Calculated properties

crystal  symmetry  system  theory  remark  result
HfCuGe  Pnma  (100) surface, ending in Cu over Ge  DFT-r2SCAN  -  work function φ 4.72 eV
NiAlTe (nickel aluminum telluride)  No. 160  -  r2SCAN+rVV10  -  formation energy per atom -0.49 eV per atom
MgSiP2  Pna21  Si vacancy  r2SCAN with HSE06 band edges  further charges may be stable  (+/2+) CTL above the VBM 0.75 eV; (+/2+) CTL below the CBM 1.80 eV; (0/+) CTL above the VBM 0.77 eV; (0/+) CTL below the CBM 1.78 eV; (3-/0) CTL above the VBM 2.16 eV; (3-/0) CTL below the CBM 0.39 eV
BaMg₂Ge₂ (barium magnesium germanide)  No. 139  (101) surface, terminated by Mg over Ge  DFT-r2SCAN  -  work function φ 3.84 eV
ZnBeS₂ (zinc beryllium sulfide)  No. 33  (010) surface, terminated by S over ZnBe  DFT-r2SCAN  -  empty surface state depth below EC 0.12 eV; mean tensile surface stress (τ11 + τ22)/2 0.2 N/m
ε-SnAg₃  -  dilute Ge impurity  DFT-r2SCAN  it replaces Sn  solution enthalpy at the solid solubility limit 0.49 eV; ΔV -5.5 Å³ per solute atom
IrRuBiBa₃O₉(110)  No. 9  terminated by BaBi₁.₅ (out of Ba₂Bi₂) over O, 2 O and 2 O, from the bulk band edges  DFT-r2SCAN  -  E_vac − E_VBM 2.82 eV
GdCuO₂ (gadolinium copper oxide)  No. 166  (011̄5) surface, terminated by half a layer of Cu over GdO₂, from the bulk band edges  DFT-r2SCAN  -  electron affinity 1.55 eV